Calculated properties

When the reaction Al(CH3CH(CH2)CH3)(iPr-amd)* → Al(iPr-amd)* + CH3CH(CH2)CH3* on Al-terminated NiAl(100) (iPr-amd: N,N'-diisopropylacetamidinate) is calculated with harmonic transition-state theory on optB88-vdW//rev-vdW-DF2 (remark: the same calculation in rev-vdW-DF2 missed its lab check on barriers), the log10 of the forward rate constant in s⁻¹ (200 °C) is -2.4, the log10 of the forward rate constant in s⁻¹ (300 °C) is 0.3, the log10 of the forward rate constant in s⁻¹ (400 °C) is 2.2 and the log10 of the backward rate constant in s⁻¹ (300 °C, per site at unit coverages) is -0.7.
We ran PBEsol on r2SCAN+rVV10 geometries on an unsupported AlN(110) film (NaCl structure, Fm-3m, 10 cation layers) ((2×2) surface cell of 46 Å², 2 H2O adsorbed per side) (remark: not checked against measurements; sensitive to the arrangement of H) and found that its magnitude of the difference between its faces' vacuum levels is 0.00 eV.
We ran rev-vdW-DF2 on an ordered monolayer of the thiol C8H18S (R-SH → RS* + ½ H2, R = octyl) on bare Re(0001) substrate (4.36 molecules/nm², 2 per cell) (remark: this kind of calculation missed its lab check; such changes were mostly too negative) and found that its change in work function on coating is -1.91 eV.
When Ar_i diffusion in tetragonal iridium oxide (IrO2) (P4_2/mnm) (slowest axis, ∥ (001) plane) is calculated with RPBE + harmonic transition-state theory on rescaled r2SCAN geometries and vibrations (remark: not checked against measurements; the small cell strains the saddle, raising its energy; most of the impurity would be trapped at vacancies, so a measured diffusivity would be lower), the log10 of the diffusivity in m²/s (100 °C) is -34.9, the log10 of the diffusivity in m²/s (400 °C) is -22.1, the log10 of the diffusivity in m²/s (800 °C) is -16.2, the activation energy of diffusion (Arrhenius slope at 400 °C) is 2.12 eV and the log10 of the diffusion prefactor D0 in m²/s (400 °C) is -6.2.
When B on O's site in B-Ta2O5 (C2/c) (on the 8f site with 2 Ta neighbours at a mean 1.92 Å) is calculated with r²SCAN, the distance from the B atom to its nearest neighbour, O (charge +5) is 1.41 Å, the displacement of the B atom from the lattice site (charge +5) is 2.24 Å, the distance from the B atom to its nearest neighbour, O (charge +3) is 1.37 Å, the displacement of the B atom from the lattice site (charge +3) is 1.66 Å, the distance from the B atom to its nearest neighbour, O (charge 0) is 1.37 Å and the displacement of the B atom from the lattice site (charge 0) is 1.23 Å.
When Si_C–H_i in 4H-silicon carbide (P6_3mc) (at the h site of C, total magnetic moment 0 μ_B for q = +1 and 1 μ_B for q = 0, metastable configuration for q = +1) is calculated with DD-r2SCAN (remark: one charge is never the lowest (negative U); one vibration describes it poorly; such values missed their lab check), the Huang Rhys factor (charge +1, from the geometry of charge 0) is 12, the effective phonon energy (charge +1, along the +1/0 configuration coordinate) is 77 meV, the effective phonon energy (charge 0, along the +1/0 configuration coordinate) is 94 meV and the emission width at 0 K (hole capture at charge 0) is 0.49 eV.
When B trapped at a vacancy of C in cubic vanadium carbide (VC) (Fm-3m) (nearest neighbors of B: 6 V) is calculated with r²SCAN (remark: not checked against measurements; run without spin, though r2SCAN would give the crystal moments), the binding energy of interstitial B to the vacancy (positive if they attract, without zero-point energy) is 1.00 eV and the binding energy of interstitial B to the vacancy (positive if they attract, with zero-point energy) is 1.00 eV.
When the adsorption system BHOC(CH3)(CHC(CH3)(O)) on platinum (111) is calculated with rev-vdW-DF2, the longest C-C bond length within the adsorbate is 1.53 Å.
We ran DD-r2SCAN on interstitial O in hexagonal La2O3 (P-3m1) (net spin 0 μB at charge 0 and 1 μB at charge -1, in a metastable form at charge 0) (remark: a lower electronic state was found; one charge is never the lowest (negative U); one vibration describes it poorly; the host also self-traps holes; such barriers missed their lab check, and real ones can be far lower) and found that its classical capture barrier from the configuration-coordinate curves (hole capture at charge -1) is 0.12 eV.
When an O atom (bonded to C and Si, and to Ti of the surface; one of 2 alike) of intact adsorbed Si(OEt)4 on clean C54-TiSi2(001) slab (θ = 0.64 nm⁻²) is calculated with r2SCAN ΔSCF on r2SCAN+rVV10 geometries (remark: not checked against measurements; the thin slab distorts; the surface is metastable, as it has a lower form), the core-level O 1s binding-energy shift (relative to O bonded to C and Si in gaseous Si(OEt)4, after adding the adsorbate-free surface's work function) is -2.06 eV, the initial-state part of the O 1s shift (relative to O bonded to C and Si in gaseous Si(OEt)4, after adding the adsorbate-free surface's work function) is 0.72 eV and the final-state (screening) part of the O 1s shift (relative to O bonded to C and Si in gaseous Si(OEt)4, after adding the adsorbate-free surface's work function) is -2.78 eV.
We ran r2SCAN on HSE06 geometries on Si-site vanadium in β-silicon nitride (P6_3/m) (charge -2, spin 3/2, about Cs symmetry, nucleus: Si with 4 N at 1.64 to 1.77 Å, 2.98 Å from the atom with the most spin) and found that its net spin on the atom (in its Voronoi cell) is 0.007 electrons.
We ran DD-PBE0 on HSE06 geometries on Cu on Sn's site in rutile SnO2 (P42/mnm) (charge 0, spin 3/2, about C2v symmetry, nucleus: Sn with 6 O at 2.02 to 2.22 Å, 3.92 Å from the atom with the most spin, mean of 2 alike) (remark: the ground state is unsure; the isotropic part lacks core polarization) and found that its isotropic ¹¹⁹Sn hyperfine coupling a is 41.4 MHz and its axial ¹¹⁹Sn hyperfine coupling b (A∥ = a + 2b) is 1.56 MHz.
When the reaction Rh(EtCp)(chd)* → Rh(chd)* + (EtCp)* on Rh(211) precovered with 1.1 (EtCp) per nm² (1.78 nm² cell, chd: 1,3-cyclohexadiene) is calculated with r2SCAN+rVV10//rev-vdW-DF2 (remark: the same calculation in rev-vdW-DF2 missed its lab check on clean surfaces' barriers; DFT didn't follow the whole path; the slab's lower magnetic state isn't used), the energy of the transition state relative to the gas-phase reactant is -3.72 eV.
We ran r²SCAN on hexagonal GaN (P63mc) with Pb substituting for 2.78% of the Ga atoms (1.2×10²¹ cm⁻³) (regularly spaced neutral dopants, constrained to the pristine r2SCAN cell, no SO coupling) (remark: not checked against measurements; its carriers are neither clearly free nor bound; the conduction band edge is ill-defined) and found that its shift on doping of the lowest level into which the conduction band edge splits (majority spin) is -0.704 eV, its spectral weight of the lowest level into which the conduction band edge splits (majority spin) is 55 %, its shift on doping of the second-lowest level into which the conduction band edge splits (majority spin) is 0.531 eV and its spectral weight of the second-lowest level into which the conduction band edge splits (majority spin) is 44 %.
When the second transition state in the aqueous cleavage of the Ti-O bond of TiF3-OSi(OH)3 (a cluster model of a silicate of Ti) by HCl (3 further explicit waters, etchant at 1 mol/L, its parts already together, a path on which the metal first binds the new group; at this point: H transfer) is calculated with ωB97M-V/SMD//B3LYP-D4, the Ti-O Wiberg bond order (bond to the leaving group) is 0.46, the intrinsic atomic orbital charge on the central Ti is 1.55 e and the intrinsic atomic orbital charge on the leaving O is -0.92 e.
When F on O's site next to F on O's site in rutile TiO2 (P42/mnm) (charge +1, spin 1/2, about C1 symmetry, nucleus: O with 3 Ti at 1.86 to 2.04 Å, 2.04 Å from the atom with the most spin) is calculated with r2SCAN on HSE06 geometries (remark: this charge is never the stable one; the sign means little, as η is near 1), the quadrupole coupling eQVzz/h of ¹⁷O is -1.21 MHz.
We ran r²SCAN on an O monovacancy close to the am-SiO2/beta-Ga2O3(-201) heterointerface (5.8 Å from interface 2 in a-SiO2, coordinated by 2 Si) (remark: one site in one model; not converged with the cell's size; the same calculation in HSE06 missed its lab check) and found that its effective correlation energy U (charge +1) is -1.58 eV.
When an O dangling bond with a single Hf back neighbor near the interface of an amorphous HfO2 film on monolayer WSe2 (1.2 Å into the amorphous HfO2 from interface 1, total charge 0, reaction: O-H → bare O + H on a nearby anion) is calculated with RPBE (remark: one path at one site in one model; not checked against measurements), the forward barrier is 1.61 eV, the reverse barrier is 0.44 eV and the reaction energy (final less initial state) is 1.16 eV.
We ran r²SCAN on a Fe_Si center in hexagonal tantalum disilicide (TaSi2) (P6_222) (chemical potentials bounded by the elemental phases or spontaneous vacancy formation, competing compounds not considered) (remark: not checked against measurements) and found that its solution energy (Ta-rich, Fe from bulk Fe) is 0.45 eV and its solution energy (Si-rich, Fe from bulk Fe) is 1.14 eV.
When gaseous SnF4(NHMe2) (name: (dimethylamine)tetrafluorotin) is calculated with G0W0@ωB97X-D3(BJ)//ωB97X-D3(BJ) (remark: not checked against measurements), the binding energy of occupied level 14 (counted from the highest, with levels of like energy grouped) is 18.5 eV, the binding energy of occupied level 15 (counted from the highest, with levels of like energy grouped) is 19.1 eV, the binding energy of occupied level 16 (counted from the highest, with levels of like energy grouped) is 22.9 eV, the binding energy of occupied level 17 (counted from the highest, with levels of like energy grouped) is 24.6 eV, the binding energy of occupied level 18 (counted from the highest, with levels of like energy grouped) is 30.5 eV and the binding energy of occupied level 19 (counted from the highest, with levels of like energy grouped) is 35.4 eV.
When a C atom (in C4F4; bonded to F and C, and to O of the surface) of reacted hexafluorobutadiene (split into C4F4 (on Hf and O) and 2 × F (on Hf)) on bare, unpassivated (001) surface of the monoclinic polymorph of HfO2 (θ = 0.95 nm⁻²) is calculated with PBEsol ΔSCF on r2SCAN+rVV10 geometries (remark: not checked against measurements; the surface is metastable, as it has a lower form; other products may be lower; less sure, as electrons probably drifted into a level that the hole pulls down), the core-level C 1s binding-energy shift (relative to C bonded to 2 F and C in gaseous C4F6) is -0.53 eV.
When AlP:C (F-43m, [C] = 1.5×10²¹ cm⁻³, 6.25% of the P sublattice) (regularly spaced neutral dopants, constrained to the pristine r2SCAN cell, no SO coupling) is calculated with TASK on r2SCAN geometries (remark: not checked against measurements), the shift of the valence band edge on doping (aligned at the host's cores) is 0.154 eV, the spectral weight kept by the valence band edge is 98 %, the share of the valence band edge on C is 4.2 %, the shift of the conduction band edge on doping (aligned at the host's cores) is 0.126 eV, the spectral weight kept by the conduction band edge is 99 % and the share of the conduction band edge on C is 1.9 %.
When a single Co adatom on Mn-substituted Ta(110) (Mn in 1/4 of the top layer) is calculated with RPBE (remark: the same calculation in r2SCAN+rVV10 missed its lab check on metal adatoms; a lower site may have been missed; the adatom is partly embedded, or the surface buckles under it; functionals disagree on its spin; the clean slab's structure differs between functionals; the added element's arrangement is assumed), the adsorption energy from the free atom (negative if bound) is -4.345 eV.
When a (100) superlattice of anatase TiO2 and GeO2 (2 and 1 cation planes in turn, stress-free, space group Imma, the ideal anatase cell's axes, single domain at 0 K and fixed strain) is calculated with LDA (remark: the same calculation in r2SCAN+rVV10 missed its lab check), the mean static permittivity is 26.7, the static permittivity normal to the layers is 29.4, the static permittivity along a is 29.4, the static permittivity along b is 30.8 and the static permittivity along c is 19.9.